With r²SCAN, we obtain for Ga4Au3IrLa2 [P-4m2, No. 115] an E_f of -0.74 eV per atom.
Calculations on O3-potassium chromite with r2SCAN + spin-orbit coupling yield a MCA constant of 0.18 MJ/m³ and a magnetic anisotropy energy (MAE) of 0.053 meV per magnetic atom.
Calculations on C3H8ClNO4 [P21/c] with r2SCAN+rVV10 yield a hull distance of 662 meV per atom, a cohesive energy of the solid of 3.70 eV per atom and a D_calc of 1.75 g/cm^3.
With r²SCAN, we obtain for Au2Pd8B [Imm2, No. 44] a plasma energy of 4.06 eV, a √⟨v_F²⟩ of 3.90 ×10⁵ m/s, a product of resistivity and mean free path of 13.5 ×10⁻¹⁶ Ω m², a smallest principal plasma frequency of 3.33 eV, a maximum plasma energy ħω_p of 4.84 eV and a resistivity scaling figure of merit ρλ for the best axis of 9.38 ×10⁻¹⁶ Ω m².
Calculations on Ir7Er4Ge6 [Im-3m, No. 229] with r²SCAN yield a shear modulus of 109 GPa, an elastic modulus (E) of 271 GPa, a Poisson's ratio of 0.25, a D_calc of 14.2 g/cm^3, a K of 179 GPa and an elastic anisotropy (universal index) of 0.03.
Calculations on Mg2GeSe4 [I-42m] with r2SCAN+rVV10 yield a shear modulus of 12.4 GPa, an elastic modulus (E) of 33.0 GPa, a Poisson's ratio of 0.33, a D_calc of 3.83 g/cm^3, a K of 32.0 GPa and an elastic anisotropy (universal index) of 2.5.
With r2SCAN+rVV10, we obtain for ZrHg2S2 [P-3m1, No. 164] a V/N of 25.1 Å^3/atom.
Calculations on SnTl2As2Se6 [P-3, No. 147] with r2SCAN+rVV10 yield an electric field gradient (EFG) V_zz at thallium nuclei of -0.61 ×10²¹ V/m², an EFG asymmetry parameter η at the Tl site of 0.00, an electric field gradient (EFG) V_zz at tin nuclei of -1.29 ×10²¹ V/m², an EFG asymmetry parameter η at the Sn site of 0.00, an electric field gradient (EFG) V_zz at arsenic nuclei of -16.0 ×10²¹ V/m² and an EFG asymmetry parameter η at the As site of 0.00.
Calculations on ZnAu2AgCa2 [Ibam, No. 72] with r²SCAN yield an E_f of -0.58 eV per atom.
With r2SCAN+rVV10, we obtain for Ag3Pr2CsTe5 [Cmcm, No. 63] (remark: 4f levels left out) a calculated VBM–CBM gap of 1.17 eV.
Calculations on RbZnH2Se2O6Cl [P2/c, No. 13] with r²SCAN yield an elastic constant C44 of 16.4 GPa, an elastic constant C55 of 15.4 GPa, an elastic constant C66 of 6.3 GPa, an elastic constant C15 of -0.2 GPa, an elastic constant C25 of 1.2 GPa and an elastic constant C35 of -10.7 GPa.
Calculations on Au5Cu6Mn [Immm, No. 71] with r²SCAN yield a magnetic moment on the manganese atom of 4.09 μ_B.
Calculations on Ca3Zn2Si4 [C2/m] with r²SCAN yield an ε_2 at 3 eV excluding the intraband (Drude) term of 12 and an ε_2 at 5 eV excluding the intraband (Drude) term of 7.2.
Calculations on Zr2UNa2Se6 [C2/m, No. 12] with HSE06 yield a calculated VBM–CBM gap of 0.00 eV.
With r2SCAN+rVV10, we obtain for Ga2Rb2Sb2Se [C2/m, No. 12] a hull distance of 58 meV per atom, a cohesive energy of the solid of 2.91 eV per atom, a D_calc of 4.56 g/cm^3 and a heat of formation with spin-orbit effects included of -0.622 eV per atom.
Calculations on Zn4NaSb3 [P6_3/mmc, No. 194] with r²SCAN yield a shortest Zn–Zn distance of 2.46 Å, a Zn–Sb nearest-neighbor distance of 2.59 Å and a Na–Sb nearest-neighbor distance of 3.26 Å.
With r²SCAN, we obtain for BiPt2Ca8 [C2/m, No. 12] a DOS at E_F with SOC of 0.49 per eV per atom.
With r2SCAN+rVV10, we obtain for C22H14Cl2O [Pc, No. 7] an energy offset between the first and second valence bands of 0.00 eV.
Calculations on Rh3Ni2Cr3 [Immm, No. 71] with r²SCAN yield a Bader volume averaged over Cr sites of 10.1 Å³, a Bader volume averaged over Ni sites of 11.8 Å³ and a Bader volume averaged over Rh sites of 16.1 Å³.
With r²SCAN, we obtain for ZrRh2Si [Cmcm, No. 63] a Fermi-level density of states of 0.52 per eV per atom.
Calculations on MgCoGe [Pnma] with r²SCAN yield a V/N of 14.8 Å^3/atom.
With r2SCAN+rVV10, we obtain for BiK2SbS4 [P2/m, No. 10] a V/N of 26.2 Å^3/atom.
With r²SCAN, we obtain for Sc8GeAs3Se4 [R-3m, No. 166] a plasma energy of 4.18 eV, a √⟨v_F²⟩ of 6.40 ×10⁵ m/s, a product of resistivity and mean free path of 18.4 ×10⁻¹⁶ Ω m², a smallest principal plasma frequency of 3.96 eV, a maximum plasma energy ħω_p of 4.29 eV and a resistivity scaling figure of merit ρλ for the best axis of 17.9 ×10⁻¹⁶ Ω m².
With r²SCAN, we obtain for CuSrBaGe2Si [Fmmm, No. 69] a Ba 5p PDOS per atom integrated over occupied states of 6.0, a barycentre of the filled part of the Ba 5p band referenced to the Fermi energy of -13.60 eV, a Cu 3d PDOS per atom integrated over occupied states of 9.8, a barycentre of the filled part of the Cu 3d band referenced to the Fermi energy of -3.21 eV, a Ge 4s PDOS per atom integrated over occupied states of 1.5 and a barycentre of the filled part of the Ge 4s band referenced to the Fermi energy of -8.73 eV.
With r2SCAN+rVV10 shifted to the HSE06 gap, we obtain for C13H8ClNO3 [P-1, No. 2] a photon energy hν at the 1 per micron onset of direct absorption of 2.87 eV, a calculated absorption onset relative to the band gap of 0.00 eV, a photon energy hν at the 10 per micron onset of direct absorption of 2.99 eV, a direct absorption coefficient at 589 nm of 0.00 per μm and an ideal solar conversion efficiency of a 0.5 micron thick PV cell without phonon-assisted absorption of 5.8 %.
With r²SCAN, we obtain for Au3AgBa2Ge4 [P-4m2, No. 115] a hyperbolic bandwidth of 0.00 eV and an interband ε_2 averaged over 800–2500 nm of 29.
With r²SCAN, we obtain for MoNb5Ta4 [P4/mmm, No. 123] an E_f of -0.02 eV per atom.
With r2SCAN+U, we obtain for PuLaCaO6 [P-31c, No. 163] an E_f of -3.00 eV per atom.
Calculations on AgTlRbCl3 [P2_1/m, No. 11] with r2SCAN+rVV10 yield a hull distance of 56 meV per atom, a cohesive energy of the solid of 3.06 eV per atom, a D_calc of 4.45 g/cm^3 and a heat of formation with spin-orbit effects included of -1.313 eV per atom.
With r²SCAN, we obtain for KTlOsF6 [C2] a spontaneous magnetization of 0.13 T.
Calculations on CuPd12B4 [Im-3, No. 204] with r²SCAN yield a Pd–B nearest-neighbor distance of 2.08 Å and a Pd–Cu nearest-neighbor distance of 2.79 Å.
Calculations on C15H11Br2N3Zn [C2/c] with r2SCAN+rVV10 yield a Zn 3d PDOS per atom integrated over occupied states of 10, a Zn 3d-band center vs. VBM (occupied states) of -4.60 eV, a C 2p PDOS per atom integrated over occupied states of 2.8, a C 2p-band center vs. VBM (occupied states) of -5.06 eV, a N 2p PDOS per atom integrated over occupied states of 3.6 and a N 2p-band center vs. VBM (occupied states) of -4.41 eV.